DFT results

Calculations on a (001) thin film of GeO2 (about 10 Å thick, with Se for the outermost O) with HSE06 yield a calculated smallest direct gap of 2.995 eV.
With r²SCAN, we obtain for the tetragonal MgZrN2 (101) surface in I41/amd (16.0 Å film) a calculated smallest direct gap of 1.410 eV.
With HSE12, we obtain for a sheet of WMo4S4Se6 in Cm (1 layer) a calculated smallest direct gap of 2.188 eV and a hole mass (harmonic mean over directions) of 0.472 m_e.
Calculations on the tetragonal ordered GaAs0.4Sb0.6 (100) surface in I-4m2 (8.4 Å film) with HSEsol yield a calculated smallest direct gap of 1.088 eV.
With HISS, we obtain for the monoclinic InAuAs2 (010) surface in C2/m (3.7 Å film) a calculated smallest direct gap of 0.804 eV.
With r²SCAN, we obtain for a (11-20) film of Ca2AgAuAs2 (about 9 Å thick, with Li for the outermost Ag) a calculated smallest direct gap of 0.832 eV.
Calculations on a freestanding sheet of monoclinic ordered HfS1.5Se0.5 in Pm (2 layers) with GW (G₀W₀@r2SCAN) yield a calculated smallest direct gap of 2.181 eV.
Calculations on orthorhombic Rb5Au3O2 in Pbam with HISS yield a calculated smallest direct gap of 2.354 eV.
With HSE12s, we obtain for tetragonal ordered Hf0.5Zr0.5O2 in I41/amd a calculated smallest direct gap of 5.510 eV.
With HSEsol, we obtain for a freestanding sheet of monoclinic Sb3AsS6 in P21/m (2 layers) a calculated smallest direct gap of 1.086 eV.
With PBEsol, we obtain for the orthorhombic BeZnTe2 (010) surface in Pna21 (12.4 Å film) a calculated smallest direct gap of 2.293 eV.
With HISS, we obtain for the trigonal Mg2PbS3 (11-20) surface in P-3m1 (3.8 Å film) a calculated smallest direct gap of 3.861 eV.
Calculations on the (11-20) surface of Pb2SnS2Te in P-3m1 (4.3 Å film) with HSEsol yield a calculated smallest direct gap of 2.142 eV.
With HSE06, we obtain for the (11-20) surface of Ga4AlN2P3 in R3m (5.4 Å film) a calculated smallest direct gap of 1.666 eV.
Calculations on a (10-10) thin film of Cs2CaCdI6 (about 7 Å thick, with Br for the outermost I) with HSE06 yield a calculated smallest direct gap of 3.871 eV.
Calculations on the cubic Cs2AgRhF6 (110) surface in Fm-3m (12.4 Å film) with MS1 yield a calculated smallest direct gap of 1.503 eV.
Calculations on orthorhombic Ag2GeTe3 in Cmc21 with HSE06 yield a calculated smallest direct gap of 0.725 eV and a hole mass (harmonic mean over directions) of 0.263 m_e.
With revTPSS, we obtain for the tetragonal CaSnS2 (101) surface in P4/nmm (7.6 Å film) a calculated smallest direct gap of 1.456 eV.
Calculations on the monoclinic ordered In0.25Al0.75As0.25Sb0.75 (010) surface in Cm (10.8 Å film) with HSE06 yield a calculated smallest direct gap of 1.468 eV.
With HSE06, we obtain for monoclinic SrPO3F in P21/c a calculated smallest direct gap of 7.455 eV.
With HSE06, we obtain for the (100) surface of Cd5S3Se2 in Imm2 (8.4 Å film) a calculated smallest direct gap of 2.467 eV.
Calculations on hexagonal Cd3SSe2 in P63mc with HSE06 yield a calculated smallest direct gap of 1.615 eV.
Calculations on a (11-20) thin film of ordered Mg0.25Zn0.75Te (about 11 Å thick, with O for the outermost Te) with HISS yield a calculated smallest direct gap of 3.039 eV.
Calculations on the (100) surface of PbBrI in Pnma (8.7 Å film) with HSEsol yield a calculated smallest direct gap of 3.350 eV.
Calculations on YbCoO3 in Pnma with HSE06 (remark: 4f levels left out) yield a calculated smallest direct gap of 3.290 eV.
With r2SCAN+D3(BJ), we obtain for the tetragonal BeGeSb2 (110) surface in I-42d (8.2 Å film) (remark: doubtful: the gap is so narrow that the bands may be crossed or inverted) a calculated smallest direct gap of 0.737 eV.
Calculations on the monoclinic LaNb2O6 (010) surface in C2/m (8.1 Å film) with HSE06 yield a calculated smallest direct gap of 1.472 eV.
With r²SCAN, we obtain for monoclinic ordered Mg0.5Cd0.5Se0.5Te0.5 in Cc a calculated smallest direct gap of 1.970 eV.
With HISS, we obtain for the monoclinic Pb3SeTe2 (010) surface in C2/c (20.2 Å film) a calculated smallest direct gap of 1.040 eV.
With r2SCAN+D3(BJ), we obtain for Cu2HfS3 in P21/m a calculated smallest direct gap of 0.787 eV.
Calculations on the orthorhombic YMoN3 (100) surface in Ama2 (11.2 Å film) with HSEsol yield a calculated smallest direct gap of 2.646 eV.
With HISS+SOC, we obtain for tetragonal BaMgPF in P4/nmm a calculated smallest direct gap of 2.715 eV.